First-principles data

Q: What does Boltzmann equation in r2SCAN+U give for LuCu6Ta7O22 [C2]?
A: The share of the lattice thermal conductivity that is tunnelling between modes at 300 K by the Boltzmann equation in r2SCAN+U is 30.21 %, the ratio of the best direction's lattice thermal conductivity to the worst's at 300 K by the Boltzmann equation in r2SCAN+U is 1.41, the lattice thermal conductivity in its worst direction at 300 K by the Boltzmann equation in r2SCAN+U is 1.92 W/(m K), the mean width of the phonons, as a share of their frequency, in r2SCAN+U at 300 K is 3.1 % and the mean lattice thermal conductivity in r2SCAN+U at 300 K is 2.21 W/(m K).

Q: What does r²SCAN give for a (11-2) slab of MnFe6Co2 [C2/m]?
A: The surface energy is 2.5 J/m².

Task: estimate the r²SCAN result for a (11-22) slab of benitoite-type BaSi4O9.
Answer: ionization potential 6.7 eV

Task: estimate the r2SCAN+D4 result for Li2Ge4S9 [Imm2].
Answer: bulk modulus 31 GPa

Task: estimate the r2SCAN+rVV10 result for a (101) slab of CaNiCo2O6 [Pnma].
Answer: surface energy 1.6 J/m²

Task: estimate the Boltzmann equation in r2SCAN result for AlCr(BO3)2 [R-3] (temperature: 300, grain: 20).
Answer: mean width of the phonons, as a share of their frequency, at 300 K by the Boltzmann equation in r2SCAN 0.56 % and share of the lattice thermal conductivity that is tunnelling between modes at 300 K by the Boltzmann equation in r2SCAN 0.81 %

Task: estimate the phonons at Γ and the response to a field (r2SCAN+rVV10) result for Sn3Te2Se [Pnma] (temperature: 900, bands: hse06, carriers: electrons, doping: 19).
Answer: static permittivity, as AMSET was given it 36.3 and polar phonon's effective energy 17 meV

Task: estimate the HSE result for YCrWO6 [P312].
Answer: computed least direct gap 3.93 eV and computed band gap with spin-orbit coupling 3.74 eV

Task: estimate the r2SCAN+U result for CuGeO3 [P21/c].
Answer: energy of formation -1.4 eV per atom

In experiments on CrB2 (hexagonal, P6/mmm), the work function is 3.4 eV.
Task: estimate the GGA-PBEsol result for a (10-14) slab of CrB2 [R-3m] (treated as non-magnetic).
Answer: work function 5.0 eV

Measurements on AlF3 (phase not stated) find a thermal conductivity of 0.31 W/(m K) (cross-plane, 0.194-0.544 um film on sapphire).
Q: What does r²SCAN give for AlF3 [P6322] (temperature: 300)?
A: The lattice thermal conductivity in its best direction at 300 K by the Boltzmann equation in r2SCAN is 32.05 W/(m K), the mean lattice thermal conductivity with one isotope of each element at 300 K by the Boltzmann equation in r2SCAN is 23.83 W/(m K), the share of the heat-carrying phonons' scattering that is by four-phonon collisions at 300 K by the Boltzmann equation in r2SCAN is 4.3 %, the free path beyond which half of the heat is carried at 300 K by the Boltzmann equation in r2SCAN is 40.3 nm, the lattice thermal conductivity along a at 300 K by the Boltzmann equation in r2SCAN is 19.72 W/(m K) and the lattice thermal conductivity along b at 300 K by the Boltzmann equation in r2SCAN is 19.72 W/(m K).

Q: What does r2SCAN, from the Fermi surface give for ScHf3C4 [R-3m]?
A: The mean plasma frequency is 4.43 eV.

Q: What does r2SCAN+rVV10 give for a (102) slab of TlI2 [P21/c]?
A: The surface energy is 0.2 J/m².

Q: What does r²SCAN give for a (010) slab of ordered Ta0.5Nb0.5Ni3 [Pmm2] (treated as non-magnetic)?
A: The surface energy is 2.4 J/m².

Task: estimate the r2SCAN+rVV10 result for Cs3VTe3S [Pnma] (temperature: 300).
Answer: lattice thermal conductivity in its best direction at 300 K by the Boltzmann equation in r2SCAN 0.29 W/(m K), mean lattice thermal conductivity with one isotope of each element at 300 K by the Boltzmann equation in r2SCAN 0.29 W/(m K), share of the heat-carrying phonons' scattering that is by four-phonon collisions at 300 K by the Boltzmann equation in r2SCAN 13.0 %, free path beyond which half of the heat is carried at 300 K by the Boltzmann equation in r2SCAN 13.0 nm, lattice thermal conductivity along a at 300 K by the Boltzmann equation in r2SCAN 0.29 W/(m K) and lattice thermal conductivity along b at 300 K by the Boltzmann equation in r2SCAN 0.29 W/(m K)

Q: What does r2SCAN+rVV10 give for Rb2NiAs2 [Cmcm]?
A: The lowest optical vibration at Γ is 54 cm⁻¹ and the highest vibration at Γ, with the longitudinal shift is 332 cm⁻¹.